DFT results

## Zr<sub>3</sub>Pt<sub>3</sub>ZnAl<sub>2</sub> (space group Amm2)
PET-OMat-S (machine-learned potential) results
frequency of the lowest Γ-point optical mode (negative values denote imaginary frequencies): 93.88 cm-1

## TiCuAl<sub>2</sub> (space group R-3m)
PET-OMAD-S (machine-learned potential) results
frequency of the lowest Γ-point optical mode (negative values denote imaginary frequencies): 61.27 cm-1

## BaIrAs<sub>2</sub> (space group Cmcm)
PET-OMAD-S (machine-learned potential) results
frequency of the lowest Γ-point optical mode (negative values denote imaginary frequencies): 63.26 cm-1

## RuWO<sub>5</sub> (space group Pmma)
CHGNet 0.3.0 (machine-learned potential) results
frequency of the lowest Γ-point optical mode (negative values denote imaginary frequencies): 16.53 cm-1

## CaCo<sub>4</sub>Sn<sub>6</sub> (space group I-42m)
PET-OMat-S (machine-learned potential) results
frequency of the lowest Γ-point optical mode (negative values denote imaginary frequencies): 60.55 cm-1

## MnAlB (space group C2/m)
PET-OMat-S (machine-learned potential) results
frequency of the lowest Γ-point optical mode (negative values denote imaginary frequencies): 242.1 cm-1

## Y2Co3Ge (space group P63/mmc)
DFT (PBEsol) results
frequency of the lowest Γ-point optical mode (negative values denote imaginary frequencies): 85.17 cm-1

## ordered Mg<sub>0.8</sub>Zn<sub>0.2</sub>In (space group P-1)
DFT (PBEsol) results
frequency of the lowest Γ-point optical mode (negative values denote imaginary frequencies): 45.44 cm-1